pyrite copper disulfide, started as Pa-3 | PBE+D3(BJ) | calculated density: 4.511 g/cm3 | average nearest-neighbor distance: 2.158 Å | lattice parameter a: 5.728 Å | shortest interatomic distance involving Cu: 2.425 Å; vs observed: density = 4.24 g/cm³ (pyrite type), a = 5.79 Å (pyrite)